First-principles data

| compound | method | remark | ε_∞ | total static dielectric constant |
|---|---|---|---|---|
| Ta2O5-Ga2O3-HfO2 glass (27.7 mol% Ga2O3 and 21.4 mol% HfO2, balance Ta2O5) | r2SCAN+rVV10 | a learned potential made the glass | 4.00 | 16.0 |